Simulation summary

FeIr<sub>4</sub>Al<sub>5</sub> in P4/mmm, #123 / DFT-r2SCAN / net moment 0.00 μB per atom